r²SCAN-D4/SMD//B3LYP-D4 with no outer waters run on aqueous conversion of [VO2(C3H2O4)(H2O)]⁻ (distorted trigonal bipyramidal, singlet, ligand bound by 2 carboxyl O) to [VO2(C3H3O4)(OH)]⁻ (tetrahedral, singlet, ligand bound by 1 carboxyl O, protonated at carboxyl O), balanced by liquid water; ligand, in any protonation state: malonate (remark: not checked against measurements) finished: standard Gibbs energy change at 25 °C = -1.0 kJ/mol
LC-ωPBE-D3(BJ)/SMD//B3LYP-D4 with no outer waters run on aqueous conversion of [Zn(P2O7)(H2O)4]²⁻ (octahedral, singlet, ligand bound by 2 phosphoryl O) to [Zn(P2O7)(H2O)5]²⁻ (octahedral, singlet, ligand bound by 1 phosphoryl O), balanced by liquid water; ligand, in any protonation state: pyrophosphate (remark: not checked against measurements) finished: standard Gibbs energy change at 25 °C = 29.6 kJ/mol